Calculated properties

crystal; case; functional; remark; Gibbs free energy of association of the separated reactants into the reactant complex at 25 °C [kJ mol⁻¹]; free energy of the Si–O bond-forming transition state TS1 relative to the isolated reactants at 25 °C [kJ mol⁻¹]; G(adduct intermediate) − G(separated reactants) at 25 °C [kJ mol⁻¹]; relative free energy of TS2 at 25 °C (Si-N cleavage, separated reactants taken as zero) [kJ mol⁻¹]; ΔG of the product complex vs. separated reactants (25 °C) [kJ mol⁻¹]
Si-N bond breaking by H2O (aqueous, Si3N4 cluster model Si(OH)₃-NHSiH₃); in neat water with 6 additional explicit waters, associative route; ωB97M-V/SMD//B3LYP-D4; this method missed its lab check; 10.6; 68.2; 67.3; 71.1; -18.3